Calculated properties

When a (11-20)-oriented film of GaIn$_2$As$_3$ (film thickness ~11 Å, {110}-oriented with respect to the parent cubic axes, N in place of the outermost As) is calculated with PBE, the ionization energy is 4.74 eV.

We ran PBE+D3(BJ) on a 2D form of trigonal GaInS$_2$ (P-3m1, #164) (2-layer stack) and found that its ionization energy is 5.94 eV.

We ran PBE+D3(BJ) on monoclinic AlGa$_2$As$_3$ (010) (Cm, #8) (film 18.1 angstroms in thickness) and found that its ionization energy is 4.91 eV.

When a 2D form of rhombohedral PbAs$_2$Se$_2$Te$_2$ (R-3m, #166) (2-layer stack) is calculated with LDA, the ionization energy is 5.22 eV.

When tetragonal Sc$_2$Ba$_3$O$_6$ (101) (I4/mmm, #139) (film 8.1 angstroms in thickness) is calculated with r2SCAN+rVV10, the ionization energy is 4.41 eV.

We ran r2SCAN on rhombohedral PbSnSTe (11-20) (R3m, #160) (film 4.4 angstroms in thickness) and found that its ionization energy is 4.82 eV.

We ran PBE0@PBE on tetragonal Al$_2$GaInN$_4$ (100) (I-4, #82) (film 9.0 angstroms in thickness) and found that its ionization energy is 5.95 eV.

We ran HSE06 on trigonal Hg$_2$SeTe (11-20) (P3m1, #156) (film 4.6 angstroms in thickness) and found that its ionization energy is 5.85 eV.

When a 2D form of monoclinic Bi$_2$Sb$_4$Se$_2$Te$_7$ (C2/m, #12) (1L) is calculated with PBE+D3(BJ), the ionization energy is 4.98 eV.

When rhombohedral Al$_2$PAs (11-20) (R3m, #160) (film 9.9 angstroms in thickness) is calculated with HSE06@PBE, the ionization energy is 5.91 eV.

We ran PBE+D3 on a 2D form of monoclinic Bi$_3$SbS$_3$Te$_3$ (Pm, #6) (1L) (remark: doubtful) and found that its ionization energy is 5.50 eV.

When a 2D form of hexagonal Ga$_2$SeS (P6$_3$mc, #186) (3-layer stack) is calculated with r2SCAN+D3(BJ) (remark: doubtful), the ionization energy is 6.14 eV.

We ran rVV10 on a 2D form of monoclinic CoC$_2$N$_2$S$_2$ (C2/m, #12) (1L) and found that its ionization energy is 4.94 eV.

When V$_{\mathrm{Te}}^{0}$ (next to 3 Ge and 3 Sc) in a sheet of GeBiScTe$_4$ (28-atom simulation cell) is calculated with HSE06 (remark: doubtful), the ionization energy is 5.62 eV.

When a 2D form of Al$_4$Te$_2$SeS is calculated with PBE0@PBE, the ionization energy is 6.43 eV.

We ran PBEsol on orthorhombic TiSiO$_4$ (010) (Pmc2$_1$, #26) (film 15.3 angstroms in thickness) and found that its ionization energy is 6.53 eV.